Computed values

We ran r²SCAN on K2CdBe2S4 (space group #12) and found that its NN Be–S separation is 2.08 Å, its NN Cd–S separation is 2.61 Å and its NN K–S separation is 3.20 Å.
We ran r²SCAN+rVV10 on Ta2PtSe6 (space group #12) and found that its magnitude of the Ta spin magnetic moment with spin-orbit coupling is 0.17 μ_B.
We ran r²SCAN on Y2MgIr4Sn3 (space group #115) and found that its wavelength of the dip in R(λ) is 620 nm and its R at the reflectance dip is 46 %.
When rhenium hexachloride (space group #148) is calculated with r²SCAN+rVV10, the magnitude of the Re spin magnetic moment with spin-orbit coupling is 0.63 μ_B and the total spin mag. moment incl. SO coupling is 0.95 μB per formula unit.
When HfNiC (space group #189) is calculated with r²SCAN, the reflectance at 450 nm is 40 %, the reflectance at 550 nm is 46 %, the reflectance at 633 nm is 42 % and the reflectance at 650 nm is 43 %.
We ran r²SCAN on Mn2S3 (space group C2/m) and found that its formation energy is -0.90 eV/atom.
We ran r²SCAN on SrGa7 (space group #12) and found that its reflectance at 450 nm is 70 %, its reflectance at 550 nm is 70 %, its reflectance at 633 nm is 70 % and its reflectance at 650 nm is 70 %.
When Au14ZnSn (space group #123) is calculated with r²SCAN, the Au–Au nearest-neighbor distance is 2.87 Å, the NN Au–Zn separation is 2.88 Å and the NN Au–Sn separation is 2.93 Å.